First-principles data

[LAK on r2SCAN geometries] low-density amorphous InGaZnO4 (4.75 g/cm³), In atom (with a share of the trapped electrons; neighbours O at 2.11, 2.18, 2.19 and 2.39 Å; nearest metal In at 2.72 Å; 3.56 Å from the defect) at interstitial H (charge -1; as a hydroxyl; nearest metals Ga at 2.4 Å, Zn at 2.6 Å, In at 2.8 Å, Zn at 3.3 Å and Zn at 3.4 Å) (remark: such values missed their lab check, which had only other elements; a learned potential made the glass; metals trap two of the electrons, and in HSE06 such forms are almost never as stable as charge +1; includes a lasting rearrangement of the glass): quadrupole coupling C_Q of ¹¹⁵In = -307 MHz, field-gradient asymmetry η = 0.53